First-principles data

With r²SCAN+D3(BJ), we obtain for Pb at the Ga position (PbGa) (next to 1 As, 2 P and 1 Sb) in orthorhombic Ga3PAsSb (Pmn21) (1 in 12) a calculated highest occupied to lowest unoccupied eigenvalue gap of 0.000 eV.